Simulation summary

Boltzmann equation in r2SCAN+rVV10, with Mg's mass set to 300 predicts that Dy<sub>2</sub>MgO<sub>2</sub>Cl<sub>4</sub> in P-3m1, #164 (temperature: 300, mass of: Mg, mass: 300.0) has a wave-like tunneling fraction of the lattice thermal conductivity at 300 K from the Boltzmann transport equation in r2SCAN with the mass of one element altered of 1 %, a four-phonon contribution to the total scattering rate of heat-carrying phonons at 300 K with one element's mass modified (BTE, r2SCAN) of 6 % and a mean free path above which phonons carry half of the heat at 300 K (Boltzmann transport equation, r²SCAN, altered mass for one element) of 41.6 nm.

Boltzmann equation in r2SCAN, with Cs's mass set to 39 gives CsScHf2O6 in Imm2 (temperature: 300, mass of: Cs, mass: 39.0) a wave-like tunneling fraction of the lattice thermal conductivity at 300 K from the Boltzmann transport equation in r2SCAN with the mass of one element altered of 7 %, a four-phonon contribution to the total scattering rate of heat-carrying phonons at 300 K with one element's mass modified (BTE, r2SCAN) of 11 % and a mean free path above which phonons carry half of the heat at 300 K (Boltzmann transport equation, r²SCAN, altered mass for one element) of 33.9 nm.

Boltzmann equation in r2SCAN, with Pt's mass set to 73 gives CaCl2-type platinum(IV) oxide (temperature: 300, grain: 20, mass of: Pt, mass: 73.0) a wave-like tunneling fraction of the lattice thermal conductivity at 300 K from the Boltzmann transport equation in r2SCAN with the mass of one element altered of 0.0 %, a four-phonon contribution to the total scattering rate of heat-carrying phonons at 300 K with one element's mass modified (BTE, r2SCAN) of 2 %, a mean free path above which phonons carry half of the heat at 300 K (Boltzmann transport equation, r²SCAN, altered mass for one element) of 94.1 nm and an average lattice thermal conductivity at 300 K for a grain size of 20 nm (BTE, r2SCAN, atomic mass of one element modified) of 19.82 W/m-K.